Computed values

r2SCAN+SOC predicts that Se3Ta2 (P2_1/m) (+1.5% equibiaxial strain in (100)) has a calculated VBM–CBM gap of 0.00 eV. PET-MAD-S 1.6 (machine-learned potential) gives C4MoSi2Zr (P3m1) (P3m1 site ordering, fraction of unlike pairs = 20%) a V/N of 12.3 Å³ per atom.